DFT results

Si₀.₅₄₅Al₀.₄₀₅Y₀.₀₅OxNy glass (N/(N+O) = 0.4)
functional: HSE06
remark: a learned potential made the glass
calculated band gap including tail states: 4.08 eV

amorphous Al55Mg45 oxide
functional: HSE06
remark: a learned potential made the glass
calculated band gap including tail states: 4.84 eV

Al₂O₃-SiO₂-Y₂O₃-TiO₂ glass (30.3 mol% Al₂O₃, 19.5 mol% Y₂O₃ and 9 mol% TiO₂, balance SiO₂)
functional: HSE06
remark: a learned potential made the glass
calculated band gap including tail states: 4.81 eV

SiO₂-Al₂O₃-Y₂O₃ glass (28 mol% Al₂O₃ and 10.4 mol% Y₂O₃, balance SiO₂)
functional: HSE06
remark: a learned potential made the glass
calculated band gap including tail states: 5.56 eV

Al₂O₃-Ta₂O₅-La₂O₃-SiO₂ glass (31.8 mol% Ta₂O₅, 18.2 mol% La₂O₃ and 18.2 mol% SiO₂, balance Al₂O₃)
functional: HSE06
remark: a learned potential made the glass
calculated band gap including tail states: 5.04 eV

Ta₀.₄₅Si₀.₃₅Y₀.₁₅Sc₀.₀₅OxNy glass (N/(N+O) = 0.4)
functional: HSE06
remark: a learned potential made the glass
calculated band gap including tail states: 3.39 eV

SiO₂-Y₂O₃-MgO glass (25.6 mol% MgO and 22 mol% Y₂O₃, balance SiO₂)
functional: HSE06
remark: a learned potential made the glass
calculated band gap including tail states: 5.47 eV

SiO₂-La₂O₃-Al₂O₃-Ta₂O₅ glass (26.3 mol% La₂O₃, 14.6 mol% Al₂O₃ and 5.1 mol% Ta₂O₅, balance SiO₂)
functional: HSE06
remark: a learned potential made the glass
calculated band gap including tail states: 5.52 eV

Al₂O₃-SiO₂-La₂O₃-Ta₂O₅ glass (27.6 mol% Al₂O₃, 15.7 mol% La₂O₃ and 14.2 mol% Ta₂O₅, balance SiO₂)
functional: r2SCAN
remark: a learned potential made the glass
calculated band gap including tail states: 4.08 eV

amorphous Al74Mg26 oxide
functional: HSE06
remark: a learned potential made the glass
calculated band gap including tail states: 5.03 eV

Al₂O₃-Y₂O₃-SiO₂-TiO₂ glass (30 mol% SiO₂, 29.1 mol% Y₂O₃ and 8.1 mol% TiO₂, balance Al₂O₃)
functional: r2SCAN
remark: a learned potential made the glass
calculated band gap including tail states: 3.48 eV

Al₂O₃-Ta₂O₅ glass (45 mol% Ta₂O₅, balance Al₂O₃)
functional: HSE06
remark: a learned potential made the glass
calculated band gap including tail states: 5.04 eV